Computed values

1. InGaZnO₄ in the amorphous phase, Zn atom (bonded to 5 O; 3.90 Å from the defect) at interstitial H (charge -1; as a hydroxyl; nearest metals Zn at 2.2 Å, Ga at 2.4 Å, Ga at 2.6 Å, In at 2.7 Å and Ga at 3.1 Å): LAK on r2SCAN geometries (remark: such values missed their lab check; a learned potential made the glass; the structure isn't a minimum in HSE06; metals trap two of the electrons, and in HSE06 such forms are almost never as stable as charge +1; includes a lasting rearrangement of the glass) ⁶⁷Zn quadrupolar coupling constant C_Q 10.7 MHz
2. reduced-density amorphous SiO₂, reaction Si-O + HF → Si-F + H-O of one molecule with one Si-O bond, local geometry of one site selected for a low transition state: Si–O 1.61 Å, Si–O–Si 125°, 4 O nearest neighbours at the attacked Si, 2 Si at the leaving O: transition-state theory on r2SCAN+rVV10 (remark: not checked against measurements; the glass is a bond-switching model; the highest of 2 saddles; no tunnelling or back reaction) lg A at 25 °C (prefactor A in s⁻¹, incl. ZPVE contribution) 13.1, log₁₀ of the elementary-step rate constant in s⁻¹ once the molecule has reached the bond, at 400 °C 7.3, log10 of the reaction rate per bond in s⁻¹ at 400 °C, in equilibrium with the gas at 1 bar 2.8, lg A at 400 °C (prefactor A in s⁻¹, incl. ZPVE contribution) 12.2, log₁₀ of the elementary-step rate constant in s⁻¹ once the molecule has reached the bond, at 900 °C 9.1, log10 of the reaction rate per bond in s⁻¹ at 900 °C, in equilibrium with the gas at 1 bar 4.0
3. bare Ir(111), O atom (in O3Ru; bonded to Ru, and to Ir of the surface; one of 2 alike) of reacted RuO4 (split into O3Ru (on Ir) and O (on Ir)), coverage 0.98 per nm²: r2SCAN ΔSCF on r2SCAN+rVV10 geometries (remark: its lab check passed, but had no case like this; other products may be lower) oxygen 1s electron binding energy below the Fermi level after calibration against a single experimental peak 529.64 eV
4. the reaction AlCl2* → AlCl* + Cl* on Al/Ir-terminated IrAl(110): RPBE//rev-vdW-DF2 reaction barrier measured from the adsorbed reactant 0.34 eV
5. additional O atom in a-Ti₄₂Si₈N₅₀, in one cell, at the highest saddle of the easiest endless path, with nearby atoms Ti 1.88, Ti 2.02, Si 2.25 Å away, without zero-point energy: DFT (r2SCAN) (remark: not checked against measurements; for H in metallic glasses such barriers are mostly above the measured ones; a learned potential made the glass) permeation activation energy (per atom, referenced to gas-phase triplet O₂) -1.82 eV, diffusion activation energy E_D 3.14 eV
6. clean Ru(0001), reaction Ru(tmm)(CO)3 → Ru(tmm)(CO)2* + CO* (Ru(tmm)(CO)3 = tricarbonyl(trimethylenemethane)ruthenium) at a full inhibitor layer of butylphosphonic acid (bound by BuPO3H2 → PC4H10O3* + ½ H2; 5.7 per nm²), less one molecule per cell,, cell footprint 1.57 nm², gas pressure set to 10 Pa: transition-state theory on rev-vdW-DF2//r2SCAN+rVV10 (remark: not checked against measurements; from a constrained structure, not a true saddle; the inhibitors move aside, over an unknown barrier; the reference layer relaxed to a lower form; with estimated vibrations) log10 k_fwd (k_fwd in s⁻¹, adsorbed reactant) at 250 °C -22.0
7. gas-phase reaction Nb(NtBu)F3 → Nb(NtBu)F2 + F: ωB97M(2)//PBE0-D3(BJ) (remark: not checked against measurements) bond dissociation enthalpy at 298 K 596.9 kJ/mol
8. 3R-MoS₂ (space group R3m), Taᵢ: hybrid DFT (HSE06) nearest-neighbour Ta–S distance, charge state +3 2.42 Å, nearest-neighbour Ta–S distance, charge state +2 2.41 Å, nearest-neighbour Ta–S distance, charge state +1 2.37 Å, nearest-neighbour Ta–S distance, charge state 0 2.36 Å